Calculated properties

formula	symmetry	theory	result	experiment
manganese gallium oxide (Mn$_5$GaO$_8$)	I$\bar{4}$m2	r2SCAN	density 5.10 g/cm³; cohesive energy 5.01 eV/atom; states at Fermi level 0.213 per eV per atom	-
Pm2S	P-3m1	r2SCAN+rVV10	density 6.26 g/cm³; energy above competing phases 58 meV/atom; states at Fermi level 0.54 per eV per atom	-
lutetium scandium oxide (LuSc$_3$O$_6$)	C2/c	PBE	density 5.04 g/cm³; cohesive energy 6.99 eV/atom	-
Sn$_2$SeS	Pmn2$_1$	r2SCAN+rVV10	density 5.59 g/cm³; cohesive energy 3.67 eV/atom	-
terbium niobium boride (Tb$_3$Nb$_2$B$_{10}$)	P6/mmm	PBE	density 7.88 g/cm³; energy above competing phases -37 meV/atom; states at Fermi level 0.17 per eV per atom	-
SbAsTe$_3$	R3c	r2SCAN+rVV10	density 5.26 g/cm³; energy above competing phases 96 meV/atom; cohesive energy 2.62 eV/atom	-
strontium metaphosphate	C222$_1$	r2SCAN	density 3.21 g/cm³; cohesive energy 5.53 eV/atom	SrP2O6 (amorphous): density 3.2 g/cm³ (metaphosphate glass)
KPb3	Pm-3m	r2SCAN	density 8.61 g/cm³; energy above competing phases 103 meV/atom; cohesive energy 2.45 eV/atom; states at Fermi level 0.75 per eV per atom	-
rubidium barium calcium bromide (Rb$_2$BaCaBr$_6$)	Fm$\bar{3}$m	r2SCAN+rVV10	density 3.32 g/cm³; energy above competing phases 118 meV/atom; cohesive energy 3.66 eV/atom	-
α-cadmium indium selenide	-	r2SCAN+rVV10	density 5.46 g/cm³; energy above competing phases -21 meV/atom; cohesive energy 3.20 eV/atom	density 5.54 g/cm³ (direct experimental density, not x-ray)
half-Heusler ScAuSn	F-43m	r2SCAN	density 8.87 g/cm³; energy above competing phases -165 meV/atom; cohesive energy 4.39 eV/atom	-
Ba$_3$Zn$_2$Ga$_4$ intermetallic	P$\bar{6}$2m	r2SCAN	density 5.28 g/cm³; energy above competing phases 28 meV/atom; cohesive energy 2.71 eV/atom; states at Fermi level 0.42 per eV per atom	-